1. Ca4V2O9 (P-3c1): r²SCAN + SOC valence-band spin-splitting energy 0.00 meV, spin-splitting coefficient α_VB 0.00 eV Å, magnitude of the conduction-band spin splitting 0.00 meV, conduction-band spin-splitting coefficient α 0.00 eV Å
2. C16H14N2O3S2 (P-1, triclinic): r²SCAN + SOC valence-band spin-splitting energy 0.00 meV, spin-splitting coefficient α_VB 0.00 eV Å, magnitude of the conduction-band spin splitting 0.00 meV, conduction-band spin-splitting coefficient α 0.00 eV Å
3. C8H12I2 (C2/c, monoclinic): r²SCAN + SOC valence-band spin-splitting energy 0.00 meV, spin-splitting coefficient α_VB 0.00 eV Å, magnitude of the conduction-band spin splitting 0.00 meV, conduction-band spin-splitting coefficient α 0.00 eV Å
4. C10H8N2O6V2Zn (P-1, triclinic): r²SCAN + SOC valence-band spin-splitting energy 0.00 meV, spin-splitting coefficient α_VB 0.00 eV Å, magnitude of the conduction-band spin splitting 0.00 meV, conduction-band spin-splitting coefficient α 0.00 eV Å
5. Mg(HSO4)2 (P21/c): r²SCAN + SOC valence-band spin-splitting energy 0.00 meV, spin-splitting coefficient α_VB 0.00 eV Å, magnitude of the conduction-band spin splitting 0.00 meV, conduction-band spin-splitting coefficient α 0.00 eV Å
6. KLiCN2 (P2/c): r²SCAN + SOC valence-band spin-splitting energy 0.00 meV, spin-splitting coefficient α_VB 0.00 eV Å, magnitude of the conduction-band spin splitting 0.00 meV, conduction-band spin-splitting coefficient α 0.00 eV Å
7. Tl2PbCeS4 (P2/m): r²SCAN + SOC valence-band spin-splitting energy 0.00 meV, spin-splitting coefficient α_VB 0.00 eV Å, magnitude of the conduction-band spin splitting 0.00 meV, conduction-band spin-splitting coefficient α 0.00 eV Å
8. C8H10N2 (P2_1/c, monoclinic): r²SCAN + SOC valence-band spin-splitting energy 0.00 meV, spin-splitting coefficient α_VB 0.00 eV Å, magnitude of the conduction-band spin splitting 0.00 meV, conduction-band spin-splitting coefficient α 0.00 eV Å
9. S (sulfur) (P3_121, trigonal): r²SCAN + SOC valence-band spin-splitting energy 0.00 meV, spin-splitting coefficient α_VB 0.08 eV Å, magnitude of the conduction-band spin splitting 0.00 meV
10. C10H24CdCl2N4S2 (P-1, triclinic): r²SCAN + SOC valence-band spin-splitting energy 0.00 meV, spin-splitting coefficient α_VB 0.00 eV Å, magnitude of the conduction-band spin splitting 0.00 meV, conduction-band spin-splitting coefficient α 0.00 eV Å
11. AgBiP2S6 (P-1): r²SCAN + SOC valence-band spin-splitting energy 0.00 meV, spin-splitting coefficient α_VB 0.00 eV Å, magnitude of the conduction-band spin splitting 0.00 meV, conduction-band spin-splitting coefficient α 0.00 eV Å
12. C9H14O5 (P2_1, monoclinic): r²SCAN + SOC valence-band spin-splitting energy 2 meV, magnitude of the conduction-band spin splitting 1 meV